Calculated properties

ZrNbN2 (No. 59); LAK; electronic DOS in a window of about ±0.4 eV centered on the Fermi energy 0.334 states/eV per atom